1. tetragonal Al₄Fe₅ (I4/mmm, #139): DFT-r2SCAN formation energy -0.17 eV per atom
2. orthorhombic ZnZr₃S (Cmcm, #63): DFT-r2SCAN formation energy -0.88 eV per atom
3. orthorhombic GaPt₅Mn₂ (Cmmm, #65): DFT-r2SCAN formation energy -0.66 eV per atom
4. orthorhombic V₂SrO₅ (Pmmn, #59): DFT-r2SCAN formation energy -2.91 eV per atom